DFT results

crystal  system  theory  remark  core-level O 1s binding-energy shift (relative to its element's mean in the defect-free film) [eV]
InGaZnO₄ in a low-density amorphous state at 5.24 g/cm³  O atom (neighbours Ga at 1.78 Å (which has 4 O), Ga at 1.89 Å (4 O), Zn at 1.93 Å (4 O); 3.51 Å from the defect) at an O vacancy holding one H (charge -1; as H on metal; the missing O was bonded to 2 In and 1 Zn; nearest metals In at 1.6 Å, In at 1.8 Å, Zn at 2.2 Å, Zn at 2.6 Å and In at 3.4 Å)  HSE06 ΔSCF on r2SCAN geometries  not checked against measurements; a learned potential made the glass; metals trap two of the electrons, and in HSE06 such forms are almost never as stable as charge +1; without the cell's charged background, about 0.2 eV higher per unit of positive charge  -0.10